La2Te2S in R-3m, #166, +1.5% biaxial strain in the (0001) plane by r2SCAN+D3(BJ) => hole mass (harmonic mean over directions) 1.475 m_e, energy relative to the unstrained cell 3.018 meV/atom, mean in-plane stress, positive in tension 0.901 GPa
SnAsO4F in C2/m by r²SCAN => hole mass (harmonic mean over directions) 2.653 m_e
LiVSe2 in R3m, #160, +1.5% biaxial strain in the (0001) plane by GGA-PBEsol => hole mass (harmonic mean over directions) 1.185 m_e, energy relative to the unstrained cell 3.967 meV/atom, mean in-plane stress, positive in tension 2.541 GPa
HfW2O8 in P-3m1 by HSEsol (remark: doubtful) => hole mass (harmonic mean over directions) 3.359 m_e
ZrP2O6H2 in P-3m1, #164, +1.6% biaxial strain in the (0001) plane, other dimensions held by r2SCAN+D3(BJ) => hole mass (harmonic mean over directions) 1.946 m_e, energy relative to the unstrained cell 4.190 meV/atom, mean in-plane stress, positive in tension 3.827 GPa
tetragonal Zn3P2, +1.2% uniaxial strain along [001] by GGA-PBEsol (remark: doubtful: the gap is so narrow that the bands may be inverted) => hole mass (harmonic mean over directions) 0.202 m_e
SbGa3Se4Te2 in Cm, +1.6% uniaxial strain along [100] by GGA-PBEsol (remark: doubtful) => hole mass (harmonic mean over directions) 0.594 m_e
C28H12F4N4O2S2 in P-1, #2, at 3 GPa by HSE06+D3(BJ) (remark: doubtful) => hole mass (harmonic mean over directions) 0.962 m_e
Mg2CdSn3O6 in Cm, #8, +4.5% shear strain between [100] and [010] by vdW-DF2 (remark: doubtful) => hole mass (harmonic mean over directions) 0.924 m_e
BaCaZr2O6 in Amm2, #38 by r²SCAN (remark: doubtful) => hole mass (harmonic mean over directions) 1.790 m_e
CaCo3SiGe3O12 in R-3, #148 by LDA+U (remark: doubtful) => hole mass (harmonic mean over directions) 4.408 m_e
Li2PtBr6 in Fm-3m by GGA-PBEsol (remark: doubtful) => hole mass (harmonic mean over directions) 0.929 m_e
Cs2HAuBr6 in I4/mmm, #139 by HSE (remark: doubtful) => hole mass (harmonic mean over directions) 1.900 m_e
Ca2ZnO3 in P-3m1, #164 by WC => hole mass (harmonic mean over directions) 0.888 m_e
Ga2O6BrCl in R3m, #160 by GGA-PBEsol => hole mass (harmonic mean over directions) 2.689 m_e, shear modulus (Hill average) 10.12 GPa, Young's modulus (Hill average) 25.21 GPa, elastic constant C11 45.55 GPa, elastic constant C12 17.66 GPa
CaCdPH in P63mc by GGA-PBEsol => hole mass (harmonic mean over directions) 0.558 m_e
Bi2Se3 in P31c, #159, +2% biaxial strain in the (10-10) plane by GGA-PBEsol => hole mass (harmonic mean over directions) 0.390 m_e, energy relative to the unstrained cell 2.956 meV/atom, mean in-plane stress, positive in tension 0.812 GPa [experimental value: unstrained Bi2Se3 (R-3m): hole mass = 0.12 m_e]
K2CdTiO4 in I-4, #82 by mBEEF (remark: doubtful) => hole mass (harmonic mean over directions) 6.394 m_e
KNiO6I in P312, #149, +1.2% uniaxial strain along [0001] by LDA (remark: doubtful) => hole mass (harmonic mean over directions) 4.099 m_e
KLaIn2Cl6 in R3 by r²SCAN => hole mass (harmonic mean over directions) 3.928 m_e, shear modulus (Hill average) 2.78 GPa, Young's modulus (Hill average) 7.71 GPa, elastic constant C11 23.13 GPa, elastic constant C12 19.11 GPa
WMoO6 in P3m1, P3m1 order with 67% unlike pairs by GGA-PBEsol => hole mass (harmonic mean over directions) 1.891 m_e, energy relative to the R3m order -0.302 meV/atom
KNa2PO4 in I-42m, #121 by GGA-PBEsol (remark: doubtful) => hole mass (harmonic mean over directions) 4.291 m_e
AlB3N4 in Imm2, #44 by r2SCAN+D3(BJ) (remark: doubtful) => hole mass (harmonic mean over directions) 1.133 m_e
C6N6O3 in P2_1, #4 by BEEF-vdW (remark: doubtful) => hole mass (harmonic mean over directions) 5.694 m_e
ScGaBr6 in Fm-3m, #225 by MS2 (remark: doubtful) => hole mass (harmonic mean over directions) 1.100 m_e
PbSrTi2O6 in P4/mmm, at 6 GPa by mBJ (remark: doubtful) => hole mass (harmonic mean over directions) 0.940 m_e
Li6PO5Cl in F-43m by GGA-PBEsol (remark: doubtful) => hole mass (harmonic mean over directions) 2.902 m_e
SrPb2Te3 in Immm by GGA-PBEsol => hole mass (harmonic mean over directions) 0.171 m_e, shear modulus (Hill average) 22.44 GPa, Young's modulus (Hill average) 57.03 GPa, Poisson's ratio (Hill average) 0.271, longitudinal speed of sound in a polycrystal 3.171 km/s
Mg4AlGaO7 in P6_3/mmc, #194 by GGA-PBEsol => hole mass (harmonic mean over directions) 5.823 m_e
CsNbO3 in R3m, #160 by r²SCAN (remark: doubtful) => hole mass (harmonic mean over directions) 2.382 m_e
C6H8P2 in P2_1/c, #14 by r2SCAN+D4 => hole mass (harmonic mean over directions) 0.674 m_e
Mg2Cu4SiGeS6Se2 in Cm by GGA-PBEsol => hole mass (harmonic mean over directions) 0.478 m_e